{"formula": "thermal ALD of RuAl on Al-terminated RuAl(100) from Ru3(CO)12, then Al(C2H5)3", "case": "doses: 10 Pa for 2 s then 100 Pa for 10 s, with 5 s purges", "xc": "a mean-field microkinetic model on r2SCAN+rVV10//rev-vdW-DF2 (worse than guessing on published processes)", "remark": "this model missed its lab check; growth from the precursor alone may be false; the model has no sink for the precursor's carbon, so any that stays limits growth; no growth of RuAl, with solid C favoured; that may be false, as this functional puts deposition too far uphill", "net Al growth per cycle (100 °C) [atoms/nm²]": 0.00, "net Ru growth per cycle (100 °C) [atoms/nm²]": 0.00}